Computed values

* CuZn$_2$CoMg$_2$ [No. 12]: WC density of states within about 0.4 eV of the Fermi energy 0.467 states/eV per atom
* GeC (germanium carbide) [No. 40]: optPBE-vdW density of states within about 0.4 eV of the Fermi energy 0.238 states/eV per atom
* Hg$_2$Au$_4$YLa$_5$ [No. 107]: r2SCAN+SOC density of states within about 0.4 eV of the Fermi energy 0.823 states/eV per atom
* Ni2CuAuSn8 [I4/mmm]: hybrid DFT (HSE06) density of states within about 0.4 eV of the Fermi energy 0.348 states/eV per atom, maximum zone-centre vibrational frequency of the computational cell 169.4 1/cm
* Mn$_3$Cd$_3$S$_2$Se$_4$ [No. 164]: DFT-PBEsol (remark: not the ground state) density of states within about 0.4 eV of the Fermi energy 0.359 states/eV per atom, spin polarization near the Fermi level -7.14 %, Hill shear modulus 33.85 GPa, Hill-averaged Young's modulus 85.66 GPa, c$_{11}$ 105.1 GPa, c$_{12}$ 36.63 GPa
* O3-MoLiO$_2$: vdW-DF-cx density of states within about 0.4 eV of the Fermi energy 0.251 states/eV per atom
* ordered GeS$_{0.25}$Se$_{1.75}$ [No. 156], in the unit cell of Sn$_4$SSe$_7$: SOGGA11 density of states within about 0.4 eV of the Fermi energy 0.489 states/eV per atom
* Ag$_3$Zr$_6$TiHf$_2$ [No. 65], (001)-plane biaxial strain: -1.5%: WC density of states within about 0.4 eV of the Fermi energy 0.884 states/eV per atom
* Zn$_2$PdTa$_3$ [No. 123]: vdW-DF-C09 density of states within about 0.4 eV of the Fermi energy 0.861 states/eV per atom
* ordered Pd$_2$Si$_{0.5}$Ge$_{0.5}$ [No. 74]: WC density of states within about 0.4 eV of the Fermi energy 0.199 states/eV per atom
* RuC$_2$ [No. 71]: hybrid DFT (HSE06) density of states within about 0.4 eV of the Fermi energy 0.120 states/eV per atom, Hill shear modulus 189.0 GPa, Hill-averaged Young's modulus 463.6 GPa, maximum zone-centre vibrational frequency of the computational cell 1409 1/cm, Hill-averaged Poisson ratio 0.227, longitudinal acoustic velocity (polycrystalline average) 8.364 km s⁻¹
* TaW2MoSi8 [Cmmm]: DFT (r2SCAN) density of states within about 0.4 eV of the Fermi energy 0.192 states/eV per atom